Task: estimate the PBEsol on HSE06 geometries result for rhodium at the hafnium position in baddeleyite-type HfO$_{2}$ (charge +2, spin 3/2, about C1 symmetry, nucleus: Hf with 7 O at 2.02 to 2.27 Å, 3.88 Å from the atom with the most spin) (remark: a lower, rearranged state exists).
Answer: net spin on the atom (in its Voronoi cell) -0.004 electrons

Task: estimate the HISS result for an N vacancy near the interface of Si2N2O on Si(001) (1.4 Å into the amorphous Si2N2O from interface 1, at a site bonded to 3 Si, Fermi level at the VBM of Si, against N2 molecules) (remark: one site in one model; includes a wider rearrangement of the stack; not checked against measurements).
Answer: formation energy (charge -1) 5.06 eV

Q: What does PBEsol on r²SCAN geometries give for Mg on Al's site in Ni2Al3 (P-3m1) (the lowest of the inequivalent sites) (remark: not checked against measurements)?
A: The solution energy (against bulk Mg and bulk Al) is 1.09 eV.

Q: What does binary-encounter-Bethe (BEB) theory on G0W0 levels//ωB97X-D3(BJ) give for gaseous As(NMe2) (name: (dimethylamido)arsenic) (remark: not checked against measurements; a ground state's spin is unsure)?
A: The electron-impact ionization rate coefficient (Maxwellian electrons, kT = 2 eV) is 8.7e-16 m³/s, the electron-impact ionization rate coefficient (Maxwellian electrons, kT = 3 eV) is 4.9e-15 m³/s, the electron-impact ionization rate coefficient (Maxwellian electrons, kT = 5 eV) is 2.4e-14 m³/s and the electron-impact ionization rate coefficient (Maxwellian electrons, kT = 10 eV) is 1e-13 m³/s.

Task: estimate the optB88-vdW//rev-vdW-DF2 result for the surface reaction Al(CH$_{3}$)$_{2}$Cl* → Al(CH$_{3}$)$_{2}$* + Cl* over Al-terminated Al$_{3}$Ti(110) with a preadsorbed Cl density of 10.0 per nm² (supercell area of 1.4 nm²) (remark: the same calculation in rev-vdW-DF2 missed its lab check on clean surfaces' barriers; the surface itself rearranges; counts from the reactant's rearranged layer; may include a further rebuilding of the surface).
Answer: energy of the transition state relative to the gas-phase reactant 2.54 eV

Task: estimate the ωB97M-V/SMD//B3LYP-D4 result for the aqueous cleavage of the Si-O bond of SiF3-OSi(OH)3 (a cluster model of SiO2) by HF2⁻ (1 further explicit water, etchant at 1 mol/L, associative path) (remark: this method missed its lab check; with so few waters the separated reactants lie too high, so the etchant seems too reactive).
Answer: Gibbs energy of the reactant complex relative to the separated reactants (25 °C) 2.6 kJ/mol, Gibbs energy of the first transition state relative to the separated reactants (Si-F forms, 25 °C) 4.8 kJ/mol, Gibbs energy of the first intermediate relative to the separated reactants (adduct, 25 °C) -31.3 kJ/mol, Gibbs energy of the second transition state relative to the separated reactants (Si-F forms and H transfer, 25 °C) -3.6 kJ/mol, Gibbs energy of the second intermediate relative to the separated reactants (adduct, 25 °C) -14.3 kJ/mol and Gibbs energy of the third transition state relative to the separated reactants (H transfer, 25 °C) 1.1 kJ/mol

Q: What does HSE06 ΔSCF on r²SCAN geometries give for an O atom (neighbours Ga at 1.87 Å (which has 3 O), Zn at 1.90 Å (4 O), In at 2.06 Å (6 O); 2.95 Å from the defect) at an O vacancy with one H 2.1 Å away (charge -1; as H on metal; the missing O was bonded to 1 Ga and 3 Zn; the metals nearest to the vacant site are Ga at 1.5 Å, Zn at 1.7 Å, Zn at 1.8 Å, Zn at 2.0 Å and Zn at 3.3 Å) in a-InGaZnO (In:Ga:Zn = 1:1:2) (remark: not checked against measurements; a learned potential made the glass; it may ionize in a larger cell; metals trap two of the electrons, and in HSE06 such forms are almost never as stable as charge +1; without the cell's charged background, about 0.2 eV higher per unit of positive charge)?
A: The core-level O 1s binding-energy shift (relative to its element's mean in the defect-free film) is -0.78 eV.

Task: estimate the HSE06 result for beryllium at the gallium position next to indium at the gallium position in GaN (charge 0, spin 1/2, about C1 symmetry, nucleus: Be with 3 N at 1.68 to 1.72 Å, part of the defect, 2.67 Å from the atom with the most spin).
Answer: isotropic ⁹Be hyperfine coupling a 1.24 MHz, axial ⁹Be hyperfine coupling b (A∥ = a + 2b) -0.54 MHz, quadrupole coupling eQVzz/h of ⁹Be 2.13 MHz, field-gradient asymmetry η 0.01, net spin on the atom (in its Voronoi cell) 0.005 electrons and net s spin on the atom (in its PAW sphere) -0.001 electrons